Calculated properties

crystal & space group & system & method & remark & result \\
\hline
hydroxylated monoclinic HfO2(-111), with 2.3 terminal OH and 2.3 bridging OH per nm² & - & band of the O-H stretch of OH bonded to two Hf (one mode per cell) at the reacting site after the step O-MoF5* + H2O → O-MoF4(OH)* + HF (earlier: MoF6 binds at O-H and loses F as HF), 1.3 nm² cell & r²SCAN+rVV10 & such values missed their lab check in r2SCAN+rVV10; other bonds also changed, which the equation doesn't show; the product may have lower forms & harmonic wavenumber 3836 cm-1; anharmonic wavenumber (Morse estimate) 3649 cm-1; harmonic wavenumber with D in place of H 2793 cm-1 \\
substitutional titanium on the silicon site in the vicinity of the polar-face 4H-SiC/SiO$_{2}$ interface & - & interface 2: SiO$_{2}$ on C-face 4H-SiC(000$\bar{1}$), depth in SiC: 1.3 Å, nearest neighbors of site: 4 C & HSE06 & one site in one model; its depth differs with its charge & net spin moment (charge state -3) 1 μB; length of the Ti atom's shortest bond, to O (charge state -3) 1.903 Å; intrinsic atomic orbital (IAO) charge of the Ti atom (charge state -3) 1.19 e; largest Hirshfeld spin of one atom, on Ti (charge state -3) 0.80 μB \\
AlN (P63mc) at a doping level of 3.0×10²¹ cm⁻³ (6.25% substitution of N by Te) & - & without spin-orbit coupling, periodic arrangement of neutral dopant atoms, undoped bulk r2SCAN cell dimensions & r²SCAN & not checked against measurements; the structure may be peculiar to so small a cell & mean energy of the majority-spin Te p level in the valence band (above the valence band edge) -0.11 eV; bottom of the majority-spin Te p level in the valence band (above the valence band edge) -0.65 eV; top of the majority-spin Te p level in the valence band (above the valence band edge) 0.24 eV; filling of the majority-spin Te p level in the valence band 100 %; share on Te of the majority-spin Te p level in the valence band 41 % \\
bare bixbyite In2O3(111) & - & Cl atom (in Cl4Ta; bonded to Ta, and to In of the surface; Cl-Ta 2.55 Å, Cl-surface In 2.51 Å) of reacted TaCl5 (split into Cl4Ta (on In and O) and Cl (on In)), coverage 0.56 per nm² & r²SCAN ΔSCF on r²SCAN+rVV10 geometries & not checked against measurements; other products may be lower & core-level Cl 2p3/2 binding-energy shift (relative to Cl bonded to Ta in gaseous TaCl5, a mean over 5 such atoms) -1.88 eV; initial-state part of the Cl 2p3/2 shift (relative to Cl bonded to Ta in gaseous TaCl5, a mean over 5 such atoms) -0.73 eV; final-state (screening) part of the Cl 2p3/2 shift (relative to Cl bonded to Ta in gaseous TaCl5, a mean over 5 such atoms) -1.15 eV \\
amorphous Si3N4 with 4.3 NH2 and 4.3 NH per nm² & - & band of the antisymmetric N-H stretch of hydrogen-bonded NH2 bonded to Si (one mode per cell) at the reacting site before the step N-H* + HfCl4 → N-HfCl3* + HCl, 1.2 nm² cell & PBEsol & not checked against measurements; one small patch, and a learned potential made the glass & infrared intensity (per cell, field normal to the surface) 2.4 km/mol \\
zinc-blende BN & - & point defect B$_\text{N}$, charge -1, spin 1/2, about C3v symmetry, nucleus: N with 4 B at 1.54 to 1.59 Å, 2.51 Å from the atom with the most spin, mean of 3 alike & HSE06 & - & net p spin on the atom (in its PAW sphere) 0.025 electrons \\
InF$_{2}$(H$_{2}$O)–NHIn(OH)$_{2}$(H$_{2}$O) + H$_{3}$O⁺(aq) (In–N acid hydrolysis, InN cluster model) & - & microsolvated by 3 additional H2O, c(etchant) = 1 mol/L, bond hydrolysis & ωB97M-V/SMD//B3LYP-D4 & this method missed its lab check; the change with temperature is unreliable; the metal has fewer neighbors than in many solids, so may react far more easily than its film; the metal may hold too few waters; ωB97M-V's barriers on metals are below measured ones; forms with a further bridge, which can be much lower, were left out & Gibbs energy barrier at 80 °C (largest rise from the reactants or any minimum reached first) 76.4 kJ/mol; log10 of the Eyring rate per bond in s⁻¹ (80 °C, 1 mol/L of etchant) 1.6; Gibbs energy barrier at 160 °C (largest rise from the reactants or any minimum reached first) 76.2 kJ/mol; log10 of the Eyring rate per bond in s⁻¹ (160 °C, 1 mol/L of etchant) 3.8 \\
strontium-doped Hf$_{0.25}$Zr$_{0.75}$O$_{2}$ in the polar Pca2_1 phase, Sr on 6.25% of cation sites with compensating V_O on 3.12% of O sites & - & zero stress, single Zr$_{23}$Hf$_{7}$Sr$_{2}$O$_{62}$ SQS, single domain, axis 1 ∥ long axis, axis 3 ∥ P (fluorite reference) & HSE06 & not checked against measurements & elastic constant C44 84 GPa; elastic constant C55 66 GPa; elastic constant C66 96 GPa \\
Si(100)-(2×1), with one H on each dimer atom & - & reaction Si-H* + Ga(NMe2)3 → Si-Ga(NMe2)2* + HNMe2 (ligand exchange on a hydrogen-ended surface), 1.18 nm² cell & HSE06-D3(BJ)//r²SCAN+rVV10 with a ωB97M-V cluster correction & not checked against measurements & adsorption energy before reaction (negative if bound) -0.73 eV; reaction energy (from the separated reactants to the separated products) -0.74 eV; reaction energy (from the separated reactants to the adsorbed products, before desorption) -1.73 eV; desorption energy of the gaseous product 0.99 eV \\
non-crystalline GeSe$_{2}$ & - & reaction Se-Se + HCl → Se-Cl + H-Se of one molecule with one Se-Se bond, lowest value found among bonds of this type & r²SCAN on r²SCAN+rVV10 geometries & barely checked against measurements; a learned potential made the glass; probably about 0.2 eV too low, to judge by coupled cluster on molecules; the attacked bond doesn't fully break & transition-state energy (relative to the free gas and the empty glass) 1.22 eV \\
paraguanajuatite (Bi$_{2}$Se$_{3}$) & - & point defect Ag$_\text{Bi}$ & r²SCAN+rVV10 & - & Bader charge of the Ag atom (defect charge -1) 0.43 e; Bader charge of the Ag atom (defect charge -2) 0.30 e \\
non-crystalline In–Ga–Zn oxide with [In]:[Ga]:[Zn] = 2:2:1 & - & In atom (bonded to 6 O; 2.71 Å from the defect) at interstitial H (charge +1; as a hydroxyl; nearest metals In at 2.7 Å, Zn at 2.9 Å, In at 3.0 Å, Zn at 3.0 Å and In at 3.0 Å) & r²SCAN & not checked against measurements; a learned potential made the glass; includes a lasting rearrangement of the glass; without the cell's charged background, about 0.2 eV higher per unit of positive charge; with the core hole its sign may differ & initial-state In 1s binding-energy shift (relative to its element's mean in the defect-free film) 0.10 eV; initial-state In 1s binding-energy shift (relative to the same atom without the defect) 0.23 eV \\
non-crystalline In–Ga–Zn oxide with [In]:[Ga]:[Zn] = 5:1:3 & - & O atom (bonded to 2 In and 2 Zn; 2.99 Å from the defect) at an O vacancy (charge +2; the missing O was bonded to 3 In and 1 Zn; nearest metals Zn at 2.2 Å, In at 2.4 Å, In at 2.5 Å, In at 2.6 Å and In at 3.0 Å) & HSE06 on r²SCAN geometries & such values missed their lab check; a learned potential made the glass & quadrupole coupling C_Q of ¹⁷O -1.81 MHz \\
the aqueous oxidation of the Si-H bond of SiH2(GeH3)-H (a cluster model of SiGe) by H2SO5 & - & 3 further explicit waters, etchant at 1 mol/L, its parts already together, one-step oxidation & PBE0-D3(BJ)/SMD//B3LYP-D4 & this method missed its lab check; B3LYP-D4 and ωB97M-V disagree, so the saddle may be misplaced & Gibbs energy barrier at 25 °C (largest rise from the reactants or any minimum reached first) 107.6 kJ/mol; log10 of the Eyring rate per bond in s⁻¹ (25 °C, 1 mol/L of preassociated etchant) -6.1 \\
Mg diffusion along the coincidence interface of Mo(001) with TiN(001) & - & 8:9 lattice match, 45° rotation, strains of -0.7% and -0.7% in TiN & PBEsol & the same calculation in r2SCAN missed its lab check; an idealized interface & migration barrier of the pair of substitutional Mg and a vacancy on Mo sites (along [010]) 1.80 eV; migration barrier of the pair of substitutional Mg and a vacancy on Mo sites (along [-100]) 1.80 eV; migration barrier of the Mg interstitial or interstitialcy (along [010]) 1.88 eV; migration barrier of the Mg interstitial or interstitialcy (along [-100]) 1.88 eV \\
CH$_{3}$C-precovered Ir(111) (5.8 CH$_{3}$C per nm²) with adsorbed CH & - & A = 1.03 nm² & RPBE//rev-vdW-DF2 & the same calculation in rev-vdW-DF2 missed its lab check on clean surfaces & formation energy (against CH4(g) and H2(g)) 1.30 eV; change in adsorption energy from the clean surface (positive if weaker) 0.48 eV \\
MgO & - & point defect Hg$_\text{Mg}$, M$_{tot}$ = 1 μ_B at q = +1, M$_{tot}$ = 0 μ_B at q = 0 & DD-r²SCAN & - & transition level above valence band (+1/0) 1.89 eV; transition level below conduction band (+1/0) 6.74 eV \\
zirconium substituted on the hafnium site at the 180° domain wall on (110) in ferroelectric Pca2_1 HfO$_{2}$ & - & tetragonal sense reversed at the wall, polar layers in step, q = 0, defect at (0, 0, 0) of the non-polar parent cell, 73 Å²/defect of wall, moving wall with O passing the cation plane & r²SCAN+rVV10 & not checked against measurements; depends on the cell's width & barrier for the wall to step through the defect (easier direction) 0.241 eV; barrier for the wall to step through the defect (harder direction) 0.244 eV; highest overall climb for the wall to pass the defect (easier direction) 0.267 eV; highest overall climb for the wall to pass the defect (harder direction) 0.268 eV; barrier for the same area of wall without the defect 0.264 eV \\
As2Se3 & C2/m & vanadium (V, which isn't a vacancy) on As's site, on the 4i site with 6 Se neighbours at a mean 2.68 Å & r²SCAN+rVV10 & - & local moment on the V atom (charge 0, in its PAW sphere) 1.94 μB; local moment on the V atom (charge -1, in its PAW sphere) 2.43 μB; local moment on the V atom (charge -2, in its PAW sphere) 2.12 μB; local moment on the V atom (charge -3, in its PAW sphere) 2.39 μB \\
Mg at the Σ13 (510)[001] symmetric tilt grain boundary in fcc Cu & - & substituting for Cu, 3.07 solute atoms per nm² & r²SCAN + Landauer transport & this method missed its lab check on pure metals' clean boundaries; may not be converged & specific resistance added to the clean boundary's 0.015 fΩ m²; specific resistance 0.127 fΩ m²; mean electron reflection probability 12.5 %; Landauer conductance per area 0.9882 ×10¹⁵ S/m² \\
an extra Co atom in amorphous Na2Si2O5 & - & charge +2, mean over cells & r²SCAN & a learned potential made the glass & Bader charge of Co (at the start of migration) 1.30 e; net spin moment (at the start of migration) 3 μB; distance from Co to its nearest atom (at the start of migration) 1.89 Å; strain energy of the glass (at the start of migration) 3.27 eV \\
Al8SbAs7 & F-43m & interstitial O, an ordered alloy & r²SCAN & - & distance from the O atom to its nearest neighbour, Al (charge +1) 1.81 Å; distance from the O atom to its nearest neighbour, Al (charge -1) 1.92 Å; distance from the O atom to its nearest neighbour, Al (charge -2) 1.96 Å \\
cubic Co & Fm$\bar{3}$m & interstitial C-C pair, pair at 2.68 Å in a cell of 108 lattice sites, bridged by 2 host atoms, 6 Co in the first shell of each C & r²SCAN & - & magnetic moment of C 0.14 μB \\
hydroxylated α-Al$_{2}$O$_{3}$(0001) (15.3 bridging OH/nm²) & - & surface O atom (bonded to 2 Al, and to Ga of the adsorbate; level with the adsorbate-free surface's top heavy atom; one of 2 alike) beside the adsorbed product of the step O-H* + O-GaMe2* → (O)2GaMe* + CH4 (earlier: GaMe3 binds at O-H and loses Me as CH4), coverage = 0.73/nm2 & r²SCAN+rVV10 & the product may have lower forms & shortest bond length O-Al 1.78 Å; longest bond length O-Al 1.88 Å; bond length O-Ga (to the adsorbate) 1.80 Å \\